At the HSE06 level, BaTe3 in P-421m shows a calculated band gap of 1.16 eV.

According to HSEsol+SOC, Cs3H2F in Immm (at 1.5 GPa) has a calculated band gap of 3.55 eV.

According to HSE06, ordered In0.4Ga0.6P0.8As0.2 in R3m has a calculated band gap of 1.03 eV.

According to PBEsol, YAg2GaS4 in I-4 has a calculated band gap of 1.63 eV.

According to rev-vdW-DF2, ordered In0.5Ga0.5S0.5Se0.5 in P3m1 (+1.5% biaxial strain in the (0001) plane) has a calculated band gap of 0.25 eV.

At the HSE06+D3(BJ) level, AgSbS2 in Pnma shows a calculated band gap of 2.12 eV. Measurements on AgSbS2 (phase not stated) find a band gap of 1.73 eV.

At the SCAN level, FeB in P-6m2 shows a calculated band gap of 0.00 eV. In experiments on FeB (Pnma), the band gap is 0 eV (a metal, no gap).

According to HISS, Hf2CuPd in Fm-3m has a calculated band gap of 0.00 eV.

According to LDA, ordered In0.5Ga0.25Al0.25As in P3m1 has a calculated band gap of 0.00 eV.

At the HSE06 level, Sc2NiAs in Amm2 shows a calculated band gap of 0.00 eV.

According to r2SCAN0, Cu2CdGeTe4 in I-42m (at 1.5 GPa) (remark: doubtful) has a calculated band gap of 1.49 eV.

At the HSE06 level, Li2AuSi in F-43m (on the lattice of Li2AuGe) shows a calculated band gap of 0.00 eV.